| Formula | Symmetry | Case | Method | Remark | Result |
|---|---|---|---|---|---|
| YFeIrGe2 | I-4m2 | - | r2SCAN | - | ηQ(Fe) 0.21; electric field gradient (EFG) Vzz at iridium nuclei 2.34 ×10²¹ V/m²; ηQ(Ir) 0.14 |
| P6/mmm LaZn5(10-10) on P21/c Co2Al9(101) | - | - | r²SCAN+rVV10 | - | work of interfacial separation 2.50 J m⁻²; contact potential difference -0.40 eV |
| Cs₂MgFeC₆N₆ | Fm3̄m | n-type carriers | HSE06 with spin–orbit coupling | - | maximum PF/τ at 300 K 17 ×10¹⁰ W/(m K² s); maximum PF/τ at 600 K 49 ×10¹⁰ W/(m K² s); maximum PF/τ at 900 K 71 ×10¹⁰ W/(m K² s) |
| Cu₂MgSnSe₄ (copper magnesium tin selenide) | P4̄2m | free holes | HSE06 with spin–orbit coupling | - | Seebeck coefficient S at T = 300 K and doping concentration 1e+18 cm⁻³ 509 uV/K; Seebeck coefficient S at T = 300 K and doping concentration 1e+19 cm⁻³ 314 uV/K; Seebeck coefficient S at T = 300 K and doping concentration 1e+20 cm⁻³ 143 uV/K; Seebeck coefficient S at T = 300 K and doping concentration 1e+21 cm⁻³ 60 uV/K |
| AgRhS₂ (silver rhodium sulfide) | P2₁/m | free holes | HSE06 with spin–orbit coupling | - | Seebeck coefficient S at T = 300 K and doping concentration 1e+18 cm⁻³ 700 uV/K; Seebeck coefficient S at T = 300 K and doping concentration 1e+19 cm⁻³ 502 uV/K; Seebeck coefficient S at T = 300 K and doping concentration 1e+20 cm⁻³ 303 uV/K; Seebeck coefficient S at T = 300 K and doping concentration 1e+21 cm⁻³ 111 uV/K |
| CrCoIr2 | Pmm2 | - | r2SCAN | - | Co quadrupolar coupling magnitude 2.26 MHz; highest pure quadrupole resonance frequency of cobalt 0.449 MHz |
| orthorhombic BaSiO₃ (001)/tetragonal Bi₂O₂Se (112) junction | - | - | r²SCAN+rVV10 with HSE06 band edges | - | conduction band offset of BaSiO₃ with respect to Bi₂O₂Se 3.39 eV |
| ordered TiFeRhIn₀.₅Al₀.₅ | P4̄m2 | - | r²SCAN with spin–orbit coupling | - | magnetic anisotropy energy density -0.18 MJ/m³; MCA energy -0.065 meV per magnetic atom |
| CaCuP4O12 | C2/c | at 300 K | r2SCAN | - | lattice contribution to the thermal conductivity 1.9 W/(m·K); kL (no isotope scattering) 1.9 W/(m·K); κph with boundary scattering for 100 nm grains 1.6 W/(m·K); lattice thermal diffusivity 0.91 mm²/s; anharmonic linewidth/frequency (heat-capacity-weighted, %) 2.4 |
| V₇Si (vanadium silicide) | I4/mmm | - | r2SCAN | - | silicon 3p density of states at the Fermi energy per eV per silicon atom 0.22 |
| ordered GeTe₀.₂₅Se₀.₇₅ | Pmn2₁ | free holes | HSE06 with spin–orbit coupling | - | maximum PF/τ at 900 K 110 ×10¹⁰ W/(m K² s) |
| Mn₂Ni₉Ge (manganese nickel germanide) | P4/mmm | - | r²SCAN with spin–orbit coupling | - | magnetic anisotropy energy density 0.0082 MJ/m³; MCA energy 0.0007 meV per magnetic atom |
| In₄HgAs₄Se | R3m | substitutional Mn on the In site (Mn_In), 3a site (0, 0, 0.6), most favorable growth conditions for the defect | r²SCAN+rVV10 with HSE06 band edges | - | formation energy E_f of the defect with charge 0 for a Fermi level at the top of the valence band 1.25 eV; formation energy E_f of the defect with charge -1 for a Fermi level at the top of the valence band 1.33 eV |
| ordered BeSe₀.₅S₀.₅ | I4̄2d | - | r2SCAN | - | refractive index n⊥ for polarisation normal to c 2.301; nc 2.302 |
| cubic antiperovskite Ca₃GeO | Pm3̄m | O-on-Ge antisite defect (O_Ge) | HSE06 | further charges may be stable | (+/0) thermodynamic transition level above the valence band edge 0.23 eV; (+/0) thermodynamic transition level below the conduction band edge 0.25 eV |
| Ti-Ir-Al compound Ti₈IrAl₂ | Immm | - | r2SCAN | - | electric field gradient (EFG) Vzz at iridium nuclei 27.8 ×10²¹ V/m²; ηQ(Ir) 0.34; Ir quadrupolar coupling magnitude 549 MHz; highest pure quadrupole resonance frequency of iridium 280 MHz |
| ZrSi₂O₆ | C2/c | substitutional Cl on the O site (Cl_O), at (0.14, 0.26, 0.21), Wyckoff 8f, defect E_form minimized over allowed chemical potentials | r²SCAN with HSE06 band edges | further charges may be stable | formation energy with the Fermi level at midgap 0.47 eV |
| Mg4VO5 | I4/m | - | r2SCAN | - | smallest spin wave velocity 1.4 km/s |
| Sr₃Ir₂Ge₃ (strontium iridium germanide) | Cmcm | Ir-193 Moessbauer spectrometry | r2SCAN | - | Ir Mössbauer ΔEQ 2.34 mm/s; electric field gradient (EFG) Vzz at iridium nuclei 15.1 ×10²¹ V/m²; ηQ(Ir) 0.06 |
| PtN2S2 | C2/m | - | r²SCAN with spin–orbit coupling | - | undoped Seebeck coefficient at 900 K in the density-of-states scattering model -622 uV/K |
| CaCoO₅As | P2₁2₁2₁ | - | r²SCAN+U | - | theoretical direct band gap 1.66 eV |
| Mg-W-Ir compound MgWIr₂ | P4/mmm | Ir-193 Moessbauer spectrometry | r2SCAN | - | Ir Mössbauer ΔEQ 2.92 mm/s; electric field gradient (EFG) Vzz at iridium nuclei 19.0 ×10²¹ V/m²; ηQ(Ir) 0.00 |
| Na₃Ce₂MnS₆ (sodium cerium manganese sulfide) | C2/m | - | r2SCAN | - | electric field gradient (EFG) Vzz at manganese nuclei 0.72 ×10²¹ V/m²; ηQ(Mn) 0.25; Mn quadrupolar coupling magnitude 5.73 MHz; highest pure quadrupole resonance frequency of manganese 1.70 MHz |
| Ni5SbAs | P4/mmm | - | r2SCAN | - | B/G ratio 3.21; S-wave velocity VS 2.47 km/s; average speed of sound 2.78 km/s; θD 354 K |
| Sr₅In₂As (strontium indium arsenide) | I4/mcm | - | r2SCAN | - | plasma energy 1.65 eV; rms Fermi velocity ⟨v_F²⟩^(1/2) 2.58 ×10⁵ m/s; bulk resistivity × electron mean free path 57.0 ×10⁻¹⁶ Ω m²; minimum plasma energy ħω_p 0.48 eV; max. plasma freq. 1.99 eV; resistivity scaling figure of merit ρλ for the best axis 40.5 ×10⁻¹⁶ Ω m² |
| Fe-Ni-Ir compound Fe₅Ni₂Ir | I4/mmm | - | r2SCAN | - | electric field gradient (EFG) Vzz at nickel nuclei 2.45 ×10²¹ V/m²; electric field gradient (EFG) Vzz at iridium nuclei -3.77 ×10²¹ V/m²; ηQ(Ir) 0.00 |
| CuNi₂O₄ (copper nickel oxide) | Fd3̄m | - | HSE06 | - | largest absolute integrated magnetization in any Ni atomic sphere 1.01 Bohr magnetons; largest absolute integrated magnetization in any Cu atomic sphere 0.77 Bohr magnetons |
| La2CoNi3 | R-3m | - | r²SCAN with spin–orbit coupling | - | magnetic anisotropy energy density 0.14 MJ/m³; MCA energy 0.083 meV per magnetic atom |
| Ba4Bi2O | I4mm | Gd on Ba's site, site 4b at 0 0.5 0.16, in the growth that favours it most | r²SCAN+rVV10 with HSE06 band edges | further charges may be stable | formation energy with the Fermi level at midgap 0.42 eV |
| KBiHgSe₃ (potassium bismuth mercury selenide) | P2₁/m | - | r²SCAN+rVV10 | - | electric field gradient (EFG) Vzz at mercury nuclei 16.0 ×10²¹ V/m²; ηQ(Hg) 0.46; Hg quadrupolar coupling magnitude 150 MHz; highest pure quadrupole resonance frequency of mercury 77.4 MHz |
| KLiYF₅ (potassium lithium yttrium fluoride) | P2₁/c | F self-interstitial (Fᵢ), optimal growth conditions for forming the defect | r²SCAN with HSE06 band edges | - | formation energy E_f of the defect with charge +1 for a Fermi level at the top of the valence band 0.84 eV |
| Ca3VN3 | Cmcm | - | r²SCAN shifted to the HSE06 gap | - | index of refraction at 589 nm 2.90 |